[rev-vdW-DF2] CCCC* → CCC* + C* on Ru/Si-terminated RuSi(110) (CsCl structure) (remark: not checked against measurements; the surface itself rearranges): ΔE_rxn (species adsorbed separately) = 0.10 eV
[rev-vdW-DF2] the reaction MoO2(C2H5)Cl* → MoO2(C2H4)Cl* + H* on Mo(110) (remark: this method puts whole depositions too far uphill): ΔE_rxn (species adsorbed separately) = -0.70 eV
[rev-vdW-DF2] H-transfer step from adsorbed CH2CCC to the Ru(0001) surface, CH2CCC* → CHCCC* + H* (remark: not checked against measurements): ΔE_rxn (species adsorbed separately) = -0.12 eV
[r2SCAN+rVV10//rev-vdW-DF2] dissociation of MoF6* into MoF5* and F* on Si-terminated hexagonal MoSi2(10-11) (remark: this method puts whole depositions too far uphill; the surface itself rearranges): ΔE_rxn (species adsorbed separately) = -0.95 eV
[rev-vdW-DF2//r2SCAN+rVV10] amorphous SiO2 with 4.1 OH per nm², reaction O-H* + O-Hf(OMe)3* → (O)2Hf(OMe)2* + MeOH (later ligand exchange; following O-H* + Hf(OMe)4 → O-Hf(OMe)3* + MeOH; the grafted Hf is bonded to one O and two OH of the surface), 1.45 nm² cell (remark: not checked against measurements; one patch of a glass that a learned potential made): energy of reaction to the separated products = 0.53 eV, reaction energy, final state = products on the surface before desorption = -0.09 eV, energy cost of desorbing the gaseous product from the surface = 0.62 eV
[rev-vdW-DF2] H-transfer step from adsorbed CH3N(CH3)CHCN(CH3)CH3 to the Co(0001) surface, CH3N(CH3)CHCN(CH3)CH3* → CH3N(CH2)CHCN(CH3)CH3* + H* (remark: not checked against measurements): ΔE_rxn (species adsorbed separately) = -0.14 eV
[optB88-vdW//r2SCAN+rVV10] amorphous Al2O3 surface bearing 7.2 OH groups per nm², reaction O-H* + Hf(OtBu)4 → O-Hf(OtBu)3* + tBuOH (Hf(OtBu)4 = tetrakis(tert-butoxo)hafnium), surface cell area 2.22 nm² (remark: not checked against measurements; one patch of a glass that a learned potential made; other bonds change too; the slab has a lower form): reaction energy with the products still adsorbed, referenced to the separated reactants = -2.40 eV, net reaction energy with reactants and products at infinite separation = -1.56 eV, reaction energy for desorption of the gaseous product = 0.84 eV
[optB88-vdW//r2SCAN+rVV10] bare Cu(111), reaction Hf(NMe2)4 → C8H23HfN4* + H* (by C-H scission; Hf(NMe2)4 = tetrakis(dimethylamido)hafnium) at a full inhibitor layer of butylamine (bound by BuNH2 → C4H10N* + ½ H2; 6.1 per nm²), less one molecule per cell,, 1.48 nm² cell (remark: not checked against measurements; a product has no bond to the surface, and might desorb): reaction energy with the products still adsorbed, referenced to the separated reactants = 0.58 eV
[r2SCAN+rVV10//rev-vdW-DF2] the reaction CH2OH* → CH2* + OH* on Mo/N-terminated β-Mo2N(001) (remark: not checked against measurements; the program warned about an electronic state): ΔE_rxn (species adsorbed separately) = -1.07 eV
[optB88-vdW//rev-vdW-DF2] elementary step cyclo[C(CHCH2)CHCHCHCH]* → cyclo[C(CHCH)CHCHCHCH]* + H* on the Ir(211) surface (remark: not checked against measurements): ΔE_rxn (species adsorbed separately) = 0.19 eV
[optB88-vdW//rev-vdW-DF2] the reaction CH3CNCH3* → CH3CNCH2* + H* on Al/Ir-terminated IrAl(110) (remark: not checked against measurements): ΔE_rxn (species adsorbed separately) = 0.46 eV
[r2SCAN+rVV10] bare W(110) slab, reaction C3H9Si* + H2O → C3H10Si + OH* at a full inhibitor layer of chlorotrimethylsilane (bound by SiMe3Cl → SiC3H9* + Cl*; 2.0 per nm²), surface cell area 1.48 nm² (remark: this method missed its lab check on layers' densities and losses): net reaction energy with reactants and products at infinite separation = 0.21 eV